First-principles data

As4CaP2Sr5 [Amm2] | BEEF-vdW (remark: doubtful: it includes the strain energy of another functional's geometry) | enthalpy of mixing ΔH_mix from the P-62m end members Ca3As2P and Sr3As2P: 5.424 meV atom⁻¹